Computed values

| Compound | Symmetry | System | Method | Remark | Result |
|---|---|---|---|---|---|
| bare MgO(100) | - | etch step SF4(g) → F (on 1 Mg) + SF3 (on 2 Mg and 1 O) (SF4 breaking its S-F bond), 1.41 nm² cell | r2SCAN+rVV10 | the saddle covers only a later part of the step | change in outward dipole moment per cell from the initial surface to the transition state -0.75 e Å |
| amorphous In-Ga-Zn-O (In:Ga:Zn = 3:1:2) | - | O atom (neighbours Zn at 1.98 Å (which has 4 O), In at 2.13 Å (6 O), In at 2.19 Å (6 O), In at 2.23 Å (5 O)), defect-free quenched configuration #2, spectral broadening 1 eV, measured ZnO peak used as the energy calibration standard | LAK with a full core hole on r2SCAN geometries | not checked against measurements; a learned potential made the glass | O K-edge XAS peak cross-section (1st of 4 peaks) 0.81 Mb; maximum cross-section σ_max of O K-edge absorption peak 2 of 4 0.92 Mb; O K-edge XANES peak cross-section (peak 3 of 4) 0.86 Mb; O K-edge NEXAFS peak height (absolute cross section, 4th of 4 peaks) 0.85 Mb |
| orthorhombic Rh₅Zr₃ | Cmcm | r2SCAN-optimized geometry with lattice parameters b < c < a | r2SCAN + spin-orbit coupling + Boltzmann transport with a constant mean free path | the same calculation in r2SCAN missed its lab check; a component's sign depends on the scattering that is assumed | low-field ordinary Hall constant at 295 K for a field applied along the a direction (positive if hole-like) 0.623 ×10⁻¹⁰ m³/C; ordinary low-field Hall coefficient R_H for B ∥ b at 295 K (negative for electrons) -0.334 ×10⁻¹⁰ m³/C; ordinary Hall resistivity per unit field ρ_H/B at 295 K for weak B along c (negative for electron-like conduction) 0.686 ×10⁻¹⁰ m³/C; low-field ordinary Hall constant at 295 K, averaged over field directions (positive if hole-like) 0.325 ×10⁻¹⁰ m³/C |
| [HfF₃(H₂O)₅]⁺(aq) + F⁻(aq) ⇌ [HfF₄(H₂O)₂](aq) + 3 H₂O | - | - | r2SCAN-D4/SMD//B3LYP-D4 with 12 explicit outer waters | the same calculation in ωB97M-V/SMD missed its lab check; the method's mean absolute error on like measurements is 1.9 log units | decadic logarithm of the complexation constant at 25 °C 3.4 |